HSE06-D3(BJ)//r2SCAN+rVV10 predicts that the reaction N-H* + ZrCl4 → N-ZrCl3* + HCl (first ligand exchange) on α-cristobalite SiO$_{2}$(101) surface with 4.9 NH$_{2}$/nm² (1.63 nm² cell) (remark: the surface is metastable, as it has a lower form) has a computed energy gap of the unreacted thin slab including surface states of 6.05 eV, a vacuum-aligned highest occupied eigenvalue of the initial slab of -6.70 eV, an energy of the slab's lowest unoccupied state relative to the vacuum level before reaction of -0.64 eV, a computed band gap of the thin slab at the transition state (surface states included) of 4.93 eV, a computed energy gap of the reacted thin slab including surface states once any gaseous product has left of 5.35 eV and an E$_{HOMO}$ − E$_{vac}$ of the slab after the reaction step with any gaseous product removed of -7.62 eV. HSE06-D3(BJ)//r2SCAN+rVV10 gives the etch step (*O)2(*SiCl)SiCl + HCl(g) → (*O)(*SiCl)SiCl2 + *OH (HCl breaking the Si-O back bond; O inserted in two of its back bonds) on Cl-Si(100) surface (2×1, 1 Cl on each dimer atom) (1.18 nm² cell) (remark: its k-points omit Γ, so the gap may be too wide) a computed E$_{gap}$ (thin slab, incl. surface states, before reaction) of 2.07 eV, a pre-reaction highest occupied energy level of the slab with respect to vacuum of -6.54 eV, a slab LUMO energy vs. vacuum before the reaction step of -4.48 eV and a computed post-reaction thin-slab bandgap (products adsorbed, surface states included) of 2.11 eV.